Calculated properties

SiH3(NMe2) adsorbed on hydroxylated monoclinic ZrO2(-111), with 2.3 terminal OH, 2.3 bridging OH and 2.3 H2O per nm², coverage 0.75 per nm², intact; r2SCAN+rVV10 (remark: not checked against measurements); E_slab+ads − E_slab − E_ads,free -1.03 eV
AlMe2(OiPr) adsorbed on fluorinated anatase TiO2(101), with 5.2 terminal F and 5.2 bridging F per nm², coverage 0.86 per nm², intact; HSE06-D3//r2SCAN+rVV10 (remark: not checked against measurements; counts from the monomer, though the vapour can be largely dimers); E_slab+ads − E_slab − E_ads,free -1.60 eV
Ir(acac)(CO)2 on the B-precovered Ir(211) slab, 2.2 B nm⁻², 1.82 nm² cell, acac: acetylacetonate; RPBE//rev-vdW-DF2 (remark: the same calculation in rev-vdW-DF2 missed its lab check on clean surfaces); chemisorption or physisorption energy (negative if bound) -1.83 eV
Pt(CH2CHCH2)2 adsorbed on Si-terminated PtSi(011) (axes b < a < c) precovered with 5.7 I per nm², 1.58 nm² cell; r2SCAN+rVV10//rev-vdW-DF2 (remark: the same calculation in rev-vdW-DF2 missed its lab check on clean surfaces; the surface itself rearranges; the layer rearranges into a higher form than its reference, and a lower one may exist; an adsorbed state may be short-lived); chemisorption or physisorption energy (negative if bound) -0.83 eV; change in E_ads with respect to the pristine surface (positive = less strongly bound) 3.63 eV
atomic I adsorbed on Rh(111) precovered with 6.0 Cl per nm², 1.01 nm² cell; r2SCAN+rVV10//rev-vdW-DF2 (remark: the same calculation in rev-vdW-DF2 missed its lab check on clean surfaces; the slab's lower magnetic state isn't used); chemisorption or physisorption energy (negative if bound) -2.93 eV; change in E_ads with respect to the pristine surface (positive = less strongly bound) 0.69 eV
chd adsorbed on Mo(110) precovered with 1.1 PhMe per nm², 1.75 nm² cell, chd: 1,3-cyclohexadiene; r2SCAN+rVV10//rev-vdW-DF2 (remark: the same calculation in rev-vdW-DF2 missed its lab check on clean surfaces); chemisorption or physisorption energy (negative if bound) -2.88 eV
N adatom on bare W-terminated WC(0001), coverage 1.14 per nm²; r2SCAN+rVV10 (remark: this method missed its lab check); E_slab+ads − E_slab − E_ads,free -6.95 eV; adsorption energy relative to ½ N2 -2.16 eV
Ru(dmbd)(CO)3 adsorbed on Ru(0001) precovered with 3.8 CO per nm², 1.59 nm² cell, dmbd: 2,3-dimethylbutadiene; rev-vdW-DF2 (remark: this method missed its lab check on clean surfaces; a ligand is bound by another atom than usual; an adsorbed state may be short-lived); chemisorption or physisorption energy (negative if bound) -3.88 eV
SiH4 on the Si-terminated (10-12) surface of NbSi2 precovered with 16.3 F/nm², 1.53 nm² cell; rev-vdW-DF2 (remark: this method missed its lab check on clean surfaces; the surface itself rearranges; it may split as it lands; the layer has a lower arrangement that the search missed; may include a further rebuilding of the surface); chemisorption or physisorption energy (negative if bound) -0.22 eV
Co(tmeda)Cl2 adsorbed on Co/Si-terminated CoSi(100) precovered with 3.8 I per nm², 1.56 nm² cell, tmeda: tetramethylethylenediamine; rev-vdW-DF2 (remark: this method missed its lab check on clean surfaces; the search may have missed a lower arrangement of the layer); chemisorption or physisorption energy (negative if bound) -2.55 eV
Al(CH3)3 on the Al-terminated (110) surface of Al3Ta precovered with 17.9 Ta/nm², 1.4 nm² cell; optB88-vdW//rev-vdW-DF2 (remark: the same calculation in rev-vdW-DF2 missed its lab check on clean surfaces; an adsorbed state may be short-lived; it may split as it lands); chemisorption or physisorption energy (negative if bound) -2.94 eV
MoF6 on GaN(0001) where each top Ga atom carries either NH2 (three in four) or NH3 (one in four), coverage 0.95 per nm², intact; HSE06-D3//r2SCAN+rVV10 (remark: not checked against measurements; the program warned about an electronic state; the gap nearly closes, so it's sensitive to the cell and method; the slab has an unscreened polarization field); E_slab+ads − E_slab − E_ads,free -0.28 eV